First-principles data

monoclinic Ti4Rh2Pd3 (space group #12) by r²SCAN -> volume 15 Å³ per atom
KNpV2O8 (space group C2/m) by r²SCAN -> volume 18 Å³ per atom
triclinic Cu13Ge2 (space group #2) by r²SCAN -> volume 12 Å³ per atom
La8Zn2Si (space group C2/m) by r²SCAN -> volume 31 Å³ per atom
tetragonal BaPt2Sb2 (space group #129) by r²SCAN -> volume 24 Å³ per atom
Sc2FeSn2 (space group C2/m) by r²SCAN -> volume 21 Å³ per atom
trigonal SrRh2P2 (space group #154) by r²SCAN -> volume 18 Å³ per atom
monoclinic Rb2AmBr6 (space group #12) by r²SCAN+rVV10 -> volume 34 Å³ per atom
Ca2Rh4Ga3Sn (space group P-4m2) by r²SCAN -> volume 19 Å³ per atom
CaAc2PtO6 (space group P21/c) by r²SCAN -> volume 14 Å³ per atom
orthorhombic Ba2InGaSe5 (space group #36) by r²SCAN+rVV10 -> volume 28 Å³ per atom
SrAu2Sb2 (space group P4/nmm) by r²SCAN+rVV10 -> volume 25 Å³ per atom